DFT results

LDA run on AuIn (Cmmm), at 6 GPa (remark: doubtful) finished: average electron speed at the Fermi level = 13.40 10⁵ m/s
vdW-DF run on CaSi2 (Fm-3m) (remark: doubtful) finished: average electron speed at the Fermi level = 5.277 10⁵ m/s
PW91 run on layered LiNiO₂ (R3̄m), -0.75% (0001) biaxial strain finished: average electron speed at the Fermi level = 1.638 10⁵ m/s, electron spin polarization in an energy window around E_F = 100 %, largest atomic spin magnetic moment = 0.787 Bohr magnetons
PBE run on CsCl-type YZn (remark: doubtful) finished: average electron speed at the Fermi level = 2.886 10⁵ m/s